Computed values

Within r2SCAN, In-site Cu in bixbyite indium oxide (space group Ia-3) (In site, CN = 6 (O), d_avg = 2.19 Å, M = 2 μB (q = 0), 1 μB (q = -1), metastable at q = 0) is found to have a total mass-weighted distortion ΔQ (0/-1) of 2.28 amu^½ Å and a ΔR_max between charge states 0 and -1 of 0.25 Å.
the reaction MoOCl3* → MoCl3* + O* on Mo(110) was studied in r2SCAN+rVV10//rev-vdW-DF2 (remark: the same calculation in rev-vdW-DF2 missed its lab check; it probably has a faster way to split; further bonds break past the saddle), where its barrier height from the adsorbed reactant to the transition state equals 0.62 eV and its Ea,app (from the gas-phase reactant) equals -5.20 eV.
Within LAK on r2SCAN geometries, an O atom (bonded to 3 Ga; 2.80 Å from the defect) at interstitial H (charge +1; as a hydroxyl; nearest metals Ga at 2.5 Å, Ga at 2.7 Å, Ga at 2.8 Å, Ga at 2.8 Å and Ga at 2.8 Å) in amorphous Ga2O3 (remark: such values missed their lab check; a learned potential made the glass) is found to have an electric quadrupole coupling constant C_Q of the O-17 nucleus of 5.30 MHz.
the gas-phase dissociation YCl2(NEtMe) → YCl(NEtMe) + Cl was studied in PBE0-D3(BJ)//ωB97X-D3(BJ) (remark: not checked against measurements), where its BDE(0 K) equals 5.30 eV.
Within r2SCAN + T-matrix and Boltzmann transport, a vacancy on the O sublattice of rock salt magnesium oxide (1E20 defects/cc, defect charge +2, free-carrier scattering off) (remark: this method missed its lab check on dopants that give free carriers; the defect's scattering is probably a little low; a lower structure may have been missed; this charge state may not be the stable one) is found to have a LTC at 300 K with a 20 nm boundary MFP of 16.4 W/m·K, a LTC at 300 K with a 100 nm boundary MFP of 25.6 W/m·K and a LTC at 300 K with a 1000 nm boundary MFP of 34.4 W/m·K.
The removal of one surface atom as Ir(g) on Ir(111) surface carrying 3.9 adsorbed nitrogen atoms per nm², with no termination before adsorption (lateral cell area of 0.76 nm²) was studied in rev-vdW-DF2//r2SCAN+rVV10 (remark: not checked against measurements; an upper bound), where its energy required for removal at the least strongly held site found, any ligands being taken from the surface equals 8.76 eV.
The etch step (*CH2)2(*O)SiF + HCl(g) → (*CH2)(*O)SiClF + *CH3 (HCl breaking the Si-C back bond; CH2 in place of two of the site's O neighbours) on hydroxylated α-cristobalite SiO2(101) with 4.9 single silanols per nm² (lateral cell area of 1.63 nm²) was studied in transition-state theory on r2SCAN+rVV10 (remark: this method missed its lab check on barriers), where its log10 of the rate per empty site in s⁻¹ for gas-phase reactant at 1 Torr crossing the barrier at 25 °C equals -24.4, its log10 of the rate per empty site in s⁻¹ for gas-phase reactant at 1 Torr crossing the barrier at 250 °C equals -13.0, its log10 of the rate per empty site in s⁻¹ for gas-phase reactant at 1 Torr crossing the barrier at 600 °C equals -6.9, its log10 of the surface reaction rate constant in s⁻¹ at 25 °C, from the adsorbed state equals -22.6, its log10 of the surface reaction rate constant in s⁻¹ at 250 °C, from the adsorbed state equals -7.8 and its log10 of the surface reaction rate constant in s⁻¹ at 600 °C, from the adsorbed state equals 0.0.
H trapped at a vacancy of Ta in Ta2AlC (space group P63/mmc) (H next to 1 Al and 2 Ta) was studied in r2SCAN (remark: not checked against measurements), where its binding energy Eb between the vacancy and the H interstitial (zero-point vibrations omitted, positive if binding is favourable) equals 0.43 eV and its binding energy Eb between the vacancy and the H interstitial (zero-point vibrations included, positive if binding is favourable) equals 0.36 eV.
Within HSE06, an In dangling bond (backed by two As and one O) with added F near the interface of HfO2 on In-terminated InAs(001) (0.2 Å into InAs from interface 1 (cation-terminated top (001) face of InAs, in contact with HfO2)) (remark: one site in one model; the passivant also bonds to other atoms) is found to have a net spin magnetic moment in charge state 0 of 0.00 Bohr magnetons, a nearest-neighbor distance of the F atom, to In, charge state 0 of 2.178 Å and a Q(F) from IAO analysis, charge state 0 of -0.56 e.
ZrO2:Al,Ti (antipolar Pbca, Al = 12.5% of cations, Ti = 6.25% of cations, compensating V_O = 3.12% of O sites) (no applied stress, one SQS realization with cell contents Zr26Al4Ti2O62) was studied in HSE06 on r2SCAN+rVV10 geometries (remark: not checked against measurements), where its ΔE_HOMO relative to the polar Pca2_1 phase, aligned at the anions equals 0.20 eV and its conduction-band offset relative to the polar Pca21 phase (anion-aligned) equals 0.21 eV.
Within r2SCAN molecular dynamics, the recoil ejection of SiCl from the surface of H-terminated Si(100)-(2×1) (initially one H per dimer atom) with 0.8 H atoms per nm² replaced by Cl (9.692 eV center-of-mass recoil of SiCl along the outward normal, with its Si atom 1.94 Å below the highest atom and 3 Si-Si bonds to the substrate, cell area 1.18 nm², T = 0 K, one trajectory) is found to have a spin magnetic moment within the atom-centered spheres of the SiCl at 116.77 fs into the trajectory of 0.18 Bohr magnetons and a spin magnetic moment within the atom-centered spheres of the SiCl at 149.77 fs into the trajectory of 0.27 Bohr magnetons.
Within r2SCAN with semicore states, an O atom (bonded to 1 Ga and 3 Zn at 1.85 to 2.25 Å) in amorphous In-Ga-Zn oxide (In:Ga:Zn = 1:3:2) (defect-free, quenched sample 4) (remark: such values missed their lab check; a learned potential made the glass) is found to have an electric quadrupole coupling constant C_Q of the O-17 nucleus of -1.76 MHz.
Within r2SCAN-D4//ωB97X-D3(BJ), gaseous MoBr2(CO)2⁺ (doublet, cation of: dibromodicarbonylmolybdenum) is found to have an electronic energy difference E(quartet) − E(doublet) of 0.58 eV.
Within ωB97M-V/SMD//B3LYP-D4 with no outer waters, [Cu(C2H4NO2)(H2O)4]⁺ in aqueous solution (octahedral, doublet, ligand bound by 1 amine N and 1 carboxyl O; ligand, in any protonation state: glycinate) is found to have a Wiberg bond order of the Cu–O(carboxyl) bond of 0.24, a Cu–N(amino) WBI of 0.26, a lowest Cu–O(H2O) WBI of 0.06 and a largest Cu–water Wiberg bond order of 0.16.
The reaction O-[C3H9Si]* + MoO2Cl2 → O-MoOCl2(O[C3H9Si])* at a full inhibitor layer of hexamethyldisilazane (bound by SiMe3(NHSiMe3) + H* → SiC3H9* + SiC3H11N; 2.7 per nm²) on amorphous Al2O3 surface bearing 7.2 OH groups per nm² (lateral cell area: 1.11 nm²) was studied in r2SCAN+rVV10 (remark: one patch of a glass that a learned potential made; the slab has a lower form), where its Bader charge of the reacting Si atom at the transition state equals 3.00 e and its Bader charge of the reacting Mo atom at the transition state equals 2.58 e.
Within r2SCAN, zinc-blende SiC (3C, F-43m) containing 7.6×10²⁰ Bi atoms/cm³ in place of 1.56% of the C atoms (periodic charge-neutral doping, pristine r2SCAN lattice constants) (remark: not checked against measurements) is found to have a Δ_SOC(EF − EC) for the undoped host with rigid bands at the same electron concentration n of 0.000 eV.
A surface Ru atom (bonded to 6 Al and 4 Ru, and to Al of the adsorbate; level with the adsorbate-free surface's top heavy atom) beside reacted AlCl3 (split into AlCl2 (on Ru) and Cl (on Al and Ru)) on clean RuAl(110) (1.00 nm⁻² coverage) was studied in PBEsol ΔSCF on r2SCAN+rVV10 geometries (remark: its lab check passed, but had no case like this; its calibration, in a metal, may not carry over; other products may be lower), where its binding energy of the Ru 3d5/2 photoemission line (zero at the Fermi level, calibrated using one measured line) equals 278.73 eV.
the gas-phase reaction Se(SiMe3)2 + NH3 → Se(SiMe3)(NH2) + SiHMe3 was studied in transition-state theory on PBE0-D3(BJ) (remark: not checked against measurements; a lower saddle may have been missed; the barrier from the reactants' complex may be much higher), where its log10 of the pseudo-first-order rate constant in s⁻¹ at 100 Pa of co-reactant and 200 °C equals -37.7, its log10 of the pseudo-first-order rate constant in s⁻¹ at 100 Pa of co-reactant and 300 °C equals -30.5 and its log10 of the pseudo-first-order rate constant in s⁻¹ at 100 Pa of co-reactant and 400 °C equals -25.5.
The reaction Si-N + H2O → Si-OH + H-N of one molecule with one Si-N bond in Si-rich a-SiN:H with 13 at.% H (Si52N56H16 model) (at one 1.73 Å bond picked as typical, with the attacked Si bonded to 1 H, 2 N and 1 Si, and the leaving N to 3 Si at angles of 108° and 127° to the bond) was studied in rev-vdW-DF2 on r2SCAN+rVV10 geometries (remark: not checked against measurements; the glass is a bond-switching model; other bonds change too), where its relative energy ΔE of the reactant complex (free gas + empty glass = 0) equals -0.54 eV.
Within r2SCAN+rVV10, the reaction SiH3Cl(g) → SiH3* + Cl* (dissociative adsorption; the two halves go to facing atoms of two dimer rows) at whichever two nearby dimer atoms give the lowest path (bare Ge and bare Ge) on clean Ge(001)-2×1 (2.56 nm² cell) (remark: not checked against measurements) is found to have an adsorption energy prior to reaction, negative for binding of -0.45 eV, a product energy referenced to the separated reactants of -1.17 eV and an energy change from the separated reactants to the product, at the best site located of -1.49 eV.
The reaction Mo(PhEt)2 → Mo(PhEt)* + PhEt (Mo(PhEt)2 = bis(ethylbenzene)molybdenum) at a full inhibitor layer of butanal (bound by butanal → C4H8O*; 0.9 per nm²) on amorphous Si3N4 with 4.3 NH2 and 4.3 NH per nm² (1.16 nm² cell, gas at 10 Pa) was studied in transition-state theory on ωB97M-V//r2SCAN+rVV10 (remark: not checked against measurements; crowded by its periodic images; from a constrained structure, not a true saddle; its edge-sharing tetrahedra may be unusually reactive; one patch of a glass that a learned potential made; the separated products may be too high; the slab has a lower form; with estimated vibrations), where its base-10 logarithm of the per-site net rate in s⁻¹ at 150 °C, assuming no competing reactions equals -12.6, its base-10 logarithm of the per-site net rate in s⁻¹ at 250 °C, assuming no competing reactions equals -9.4 and its base-10 logarithm of the per-site net rate in s⁻¹ at 350 °C, assuming no competing reactions equals -7.8.
the reaction Mo((CH3)3CN)(N(CH3)2)* → Mo((CH3)3CN)* + N(CH3)2* on Si-terminated tetragonal MoSi2(112) was studied in rev-vdW-DF2 (remark: this method missed its lab check; only an estimate, as no saddle converged), where its barrier height from the adsorbed reactant to the transition state equals 0.79 eV.
Within HSE06, Sc3Ni4Ge4 (space group Immm) (r2SCAN-relaxed structure, a < b < c) is found to have a ballistic-limit conductance per cross-sectional area, current crossing the (111) plane of 0.314 ×10¹⁵ S/m².
A free-standing (110) nanofilm (thickness 2.83 nm) of copper dialuminide (space group I4/mcm) (27 atomic layers thick, terminated on each side by Al 0.77 Å above the next Cu plane before relaxation, current in the [1-1-1] direction at 300 K) was studied in PBEsol on rescaled r2SCAN geometries (remark: not checked against measurements), where its ballistic conductance per unit width at E − EF = -0.2 eV equals 31.8 G₀/nm, its ballistic conductance per unit width at E − EF = -0.1 eV equals 31.7 G₀/nm, its ballistic conductance per unit width at E − EF = +0.1 eV equals 31.4 G₀/nm and its ballistic conductance per unit width at E − EF = +0.2 eV equals 30.5 G₀/nm.